{"formula": "CdGa2HfO6(11-20) slab", "sg": "P-3m1, no. 164", "case": "3.4 Å film", "xc": "DFT (PBEsol)", "ionization potential (IP) [eV]": 6.7}
{"formula": "Ba4SbTe2Br", "sg": "I4/mmm", "case": "(100) surface, 13.8 Å film", "xc": "DFT (PBEsol)", "ionization potential (IP) [eV]": 3.3}
{"formula": "Sr3Cr2O8", "sg": "C2", "case": "(100) surface, 8.6 Å film", "xc": "r2SCAN meta-GGA", "ionization potential (IP) [eV]": 4.0}
{"formula": "2H-VSe2", "sg": "P63/mmc", "case": "sheet, 1 layer", "xc": "rVV10", "ionization potential (IP) [eV]": 5.7}
{"formula": "InAlN2", "sg": "Pna21", "case": "(100) surface, 8.6 Å film", "xc": "HSE12s", "ionization potential (IP) [eV]": 5.9}
{"formula": "Pb2SSe(0 0 1) slab", "sg": "P4/nmm, no. 129", "case": "12.3 Å film", "xc": "HSE06 hybrid DFT", "ionization potential (IP) [eV]": 4.7}
{"formula": "In5AlAs6", "sg": "P31m", "case": "(10-10) surface, 12.7 Å film", "xc": "mTASK", "ionization potential (IP) [eV]": 5.2}
{"formula": "InMnVF6(11-20) slab", "sg": "P312, no. 149", "case": "11.0 Å film", "xc": "HISS", "ionization potential (IP) [eV]": 6.7}
{"formula": "ScTlGeBr6(11-20) slab", "sg": "P312, no. 149", "case": "7.0 Å film", "xc": "HISS+SOC", "ionization potential (IP) [eV]": 7.6}
{"formula": "K4AgCl5(1 0 0) slab", "sg": "I4, no. 79", "case": "14.3 Å film", "xc": "N12-SX", "ionization potential (IP) [eV]": 5.9}
{"formula": "BaSrCu2Si2", "case": "thin film exposing the (11-20) face, about 8 Å thick, with Ca for the outermost Ba", "xc": "HSEsol+SOC", "ionization potential (IP) [eV]": 3.7}
{"formula": "LiInI4O12", "case": "Sn replacing I (site 2 of 2) in a sheet, 1 in 8", "xc": "HISS", "remark": "doubtful", "ionization potential (IP) [eV]": 8.4}
{"formula": "KNaTeBr6(11-20) slab", "sg": "P312, no. 149", "case": "7.3 Å film", "xc": "DFT (PBEsol)", "ionization potential (IP) [eV]": 6.5}
{"formula": "Al5P3As2", "case": "thin film exposing the (010) face, about 8 Å thick ({110} on the underlying cubic axes), with Sb for the outermost As", "xc": "HISS", "ionization potential (IP) [eV]": 6.2}
{"formula": "ZnInAsTe(11-20) slab", "sg": "R3m, no. 160", "case": "8.6 Å film", "xc": "HSEsol+SOC", "ionization potential (IP) [eV]": 5.4}
{"formula": "MgZnS2(1 1 0) slab", "sg": "I-42d, no. 122", "case": "5.9 Å film", "xc": "r2SCAN meta-GGA", "ionization potential (IP) [eV]": 6.3}
{"formula": "Ti2TeSe6", "sg": "C2/m", "case": "sheet, 1 layer", "xc": "rVV10", "ionization potential (IP) [eV]": 5.6}
{"formula": "Cd3Zn2S3Te2(1 0 0) slab", "sg": "I-4m2, no. 119", "case": "6.3 Å film", "xc": "DFT (PBEsol)", "ionization potential (IP) [eV]": 5.1}
{"formula": "Bi2Te2Se(0 1 0) slab", "sg": "P2_1/m, no. 11", "case": "8.7 Å film", "xc": "r2SCAN meta-GGA", "remark": "doubtful: the cells may differ in a second way, such as a distortion that only some of them made, so their differences needn't come from the stated change", "ionization potential (IP) [eV]": 5.5}
{"formula": "CaWO4(1 0 0) slab", "sg": "I4_1/amd, no. 141", "case": "3.7 Å film", "xc": "TASK", "ionization potential (IP) [eV]": 7.7}
{"formula": "Lu2TiO5(0 0 1) slab", "sg": "Cmcm, no. 63", "case": "15.4 Å film", "xc": "r2SCAN+D3(BJ)-ATM", "ionization potential (IP) [eV]": 4.5}
{"formula": "Mg2Cd2STe3(0 1 0) slab", "sg": "Cm, no. 8", "case": "6.7 Å film", "xc": "r2SCAN meta-GGA", "ionization potential (IP) [eV]": 5.8}
{"formula": "SrYAuSe3", "case": "thin film exposing the (010) face, about 8 Å thick (on the ordered crystal's own axes)", "xc": "r2SCAN meta-GGA", "ionization potential (IP) [eV]": 5.8}
{"formula": "PdN2O6", "sg": "P2_1/c, no. 14", "case": "nanosheet, 2 layers", "xc": "v2-sregTM", "ionization potential (IP) [eV]": 7.1}